Calculated properties

With r2SCAN, we obtain for the neutral V_O defect in NaSr5Zn6O12 (Pmn21) a change in net magnetic moment per vacancy of -1.09 μB.
Calculations on a neutral Te vacancy in NaSr4GaAs2Te3 (P21/c) with r2SCAN+rVV10 yield a change in net magnetic moment per vacancy of 0.00 μB.
With r2SCAN, we obtain for the neutral Vac_O defect in LiMgAl4V6O16 (R3m) a change in net magnetic moment per vacancy of -0.01 μB.
With r2SCAN, we obtain for the neutral V_N defect in TaMoN (P4/nmm) a change in net magnetic moment per vacancy of 0.00 μB.
Calculations on a neutral Sn vacancy in K8Sr8PbSn7HBr2Cl36F (P1) with r2SCAN yield a change in net magnetic moment per vacancy of 0.00 μB.
Calculations on a neutral Te vacancy in Li2Ba2AgAsTe2 (P-3m1) with r2SCAN+rVV10 yield a change in net magnetic moment per vacancy of 0.03 μB.
With r2SCAN, we obtain for a neutral Cu vacancy in CaY3CuAu3GaSi3 (P63/mmc) a change in net magnetic moment per vacancy of 0.00 μB.
Calculations on a neutral O vacancy in LiTiO(AsO4) (Pnma) with r2SCAN yield a change in net magnetic moment per vacancy of 0.00 μB.
Calculations on the neutral Vac_C defect in HfVAlC (P63mc) with PBEsol yield a change in net magnetic moment per vacancy of 0.00 μB.
With r2SCAN, we obtain for the neutral V_N defect in MnHfN (P21/m) a change in net magnetic moment per vacancy of 0.72 μB.
Calculations on the neutral V_Ge defect in scheelite zirconium orthogermanate with r2SCAN yield a change in net magnetic moment per vacancy of 0.00 μB.
With r2SCAN+rVV10, we obtain for the neutral V_Mo defect in WMo2Te6 (Cmcm) a change in net magnetic moment per vacancy of 2 μB.
With r2SCAN+U, we obtain for the neutral V_O defect in Ba2ZnNiO5 (Pmc21) a change in net magnetic moment per vacancy of 0.00 μB.
With r2SCAN, we obtain for the neutral V_Co defect in Mn4Co4Ni4GeSi3 (P-43m) a change in net magnetic moment per vacancy of -1.96 μB.
With r2SCAN+rVV10, we obtain for the neutral V_Te defect in sulphotsumoite (Bi3Te2S) a change in net magnetic moment per vacancy of 0.00 μB.
With r2SCAN, we obtain for a neutral N vacancy in TiSnB2O3N2 (P312) a change in net magnetic moment per vacancy of 1 μB.
With r2SCAN, we obtain for the neutral V_O defect in ScAl(BO3)2 (R-3) a change in net magnetic moment per vacancy of 0.00 μB.
With r2SCAN+rVV10, we obtain for a neutral Te vacancy in Mg6Sb2Te3 (I-4m2) a change in net magnetic moment per vacancy of 0.00 μB.
With r2SCAN, we obtain for the neutral V_O defect in MnTiO4 (P21212) a change in net magnetic moment per vacancy of 0.00 μB.
Calculations on a neutral Ni vacancy in CoNiGe (P63/mmc) with r2SCAN yield a change in net magnetic moment per vacancy of 0.10 μB.
With r2SCAN, we obtain for the neutral V_In defect in ThPtIn (P-62m) a change in net magnetic moment per vacancy of 0.00 μB.
With r2SCAN, we obtain for the neutral V_N defect in Hf11Nb5N16 (I4mm) a change in net magnetic moment per vacancy of 0.00 μB.
With r2SCAN, we obtain for the neutral V_Ba defect in BaPtSb (P-6m2) a change in net magnetic moment per vacancy of 0.00 μB.
With r2SCAN, we obtain for the neutral V_O defect in NiRh3O8 (Fmmm) a change in net magnetic moment per vacancy of 2.42 μB.
With r2SCAN, we obtain for the neutral V_Ga defect in Ba3Ir2Ga3 (Cmcm) a change in net magnetic moment per vacancy of 0.80 μB.
With r2SCAN, we obtain for the neutral V_N defect in Zn3Sc3N5 (P63/mmc) a change in net magnetic moment per vacancy of 1 μB.
With r2SCAN+rVV10, we obtain for the neutral V_Mg defect in Bi2MgTe4 (R-3m) a change in net magnetic moment per vacancy of 0.00 μB.
Calculations on a neutral O vacancy in CdGeTeO6 (P312) with r2SCAN yield a change in net magnetic moment per vacancy of 0.00 μB.
Calculations on a neutral S vacancy in LiCa3GaAs2S2 (P2/m) with r2SCAN yield a change in net magnetic moment per vacancy of 0.00 μB.
With r2SCAN, we obtain for the neutral V_Ga defect in Ni2PtGa (I-4m2) a change in net magnetic moment per vacancy of 2.1 μB.
With LDA, we obtain for a neutral Al vacancy in Nb3AlC2 (P-3m1) a change in net magnetic moment per vacancy of 0.00 μB.
With r2SCAN, we obtain for the neutral V_Pt defect in Hf3PdPtAuAl2Sb (P3m1) a change in net magnetic moment per vacancy of 0.00 μB.